DFT results

PBEsol run on cubic Al₃Sc in Pm3̄m, randomly distributed C interstitials, concentration of 2.9 per 100 host sites finished: d_min(C–C) = 2.99 Å, smallest separation between any carbon atom and its nearest scandium neighbour = 2.14 Å, smallest separation between any carbon atom and its nearest aluminum neighbour = 2.01 Å, d_min(Sc–Sc) = 3.84 Å, smallest separation between any scandium atom and its nearest aluminum neighbour = 2.79 Å, d_min(Al–Al) = 2.80 Å
PBEsol run on WC in P-6m2, randomly placed C vacancies, 11.8 per 100 lattice sites, or 24% of the C sites finished: d_min(C–C) = 2.70 Å, smallest separation between any carbon atom and its nearest tungsten neighbour = 2.09 Å, d_min(W–W) = 2.62 Å
PBEsol run on NiAl in Pm-3m, randomly placed interstitial C atoms, 6.1 per 100 lattice sites, begun on the site that a DFT search chose (remark: the interstitials may not be on their most stable site; many interstitials left their starting site; a cell changed shape, which a film might not allow; not fully relaxed) finished: d_min(C–C) = 2.76 Å, smallest separation between any carbon atom and its nearest aluminum neighbour = 1.88 Å, smallest separation between any carbon atom and its nearest nickel neighbour = 1.83 Å, d_min(Al–Al) = 2.54 Å, smallest separation between any aluminum atom and its nearest nickel neighbour = 2.30 Å, d_min(Ni–Ni) = 2.47 Å